DFT results

At the revTPSS level, NbW5 in Cmmm shows a total magnetic moment per atom of 0.00 μB per atom.

At the HSE06+D3 level, CTe7S16 in R-3m shows a total magnetic moment per atom of 0.00 μB per atom.

At the HSE06+D3 level, Pb18PdTiO22 in I4 shows a total magnetic moment per atom of 0.00 μB per atom.

According to r2SCAN, Hf2Zr6Pd3Ag in P4/mmm has a total magnetic moment per atom of 0.00 μB per atom.

At the r²SCAN+U level, NdCoB5O10 in P21/c (remark: 4f moments left out; the magnetic order is undecided) shows a total magnetic moment per atom of 0.18 μB per atom.

At the vdW-DF-cx level, Hf8Te7Se32S in C2/m shows a total magnetic moment per atom of 0.00 μB per atom.

According to r2SCAN, CuIn3Se5 in Fdd2 has a total magnetic moment per atom of 0.00 μB per atom.

According to PBEsol, Sc2MgHf in Pmm2 has a total magnetic moment per atom of 0.00 μB per atom.

According to r²SCAN+rVV10, Ba4Sr3Zn in P4/mmm has a total magnetic moment per atom of 0.04 μB per atom.

According to PBEsol, Hf2TiN3 in I4/mmm has a total magnetic moment per atom of 0.00 μB per atom.

At the r²SCAN+rVV10 level, AgAsO3 in R-3 shows a total magnetic moment per atom of 0.00 μB per atom.

At the r2SCAN level, CuCd2GaS4 in I-4 shows a total magnetic moment per atom of 0.00 μB per atom.